| Crystal | Space group | Case | Method | Result |
|---|---|---|---|---|
| Cs2TiF4Cl2 | C2/m | at 2 GPa | GGA-PBEsol | longest distance from Ti to its first shell of neighbours 1.857 Å; change in volume -21.64 % |
| Ti2HfN2 | Immm | at 5 GPa | r²SCAN | longest distance from Ti to its first shell of neighbours 2.088 Å; change in volume -2.247 % |
| B19 AuTi | Pmma | -2% biaxial strain in the (100) plane | r²SCAN | longest distance from Ti to its first shell of neighbours 2.912 Å; strain normal to the (100) plane 1.360 % |
| STO | P21/m | +1.5% uniaxial strain along [001] | r²SCAN | longest distance from Ti to its first shell of neighbours 2.014 Å |
| CrTi2 | Cmcm | +1.2% uniaxial strain along [010] | r²SCAN | longest distance from Ti to its first shell of neighbours 3.059 Å; mean transverse strain -0.396 % |
| Al9Nb2Ti | Fmmm | - | r²SCAN | longest distance from Ti to its first shell of neighbours 2.874 Å |
| MoCrTa4Ti4 | P-1 | -3.6% biaxial strain in the (001) plane | r²SCAN | longest distance from Ti to its first shell of neighbours 3.324 Å; strain normal to the (001) plane 3.610 % |
| AlMoTi2N2 | Imm2 | - | r²SCAN | longest distance from Ti to its first shell of neighbours 2.112 Å |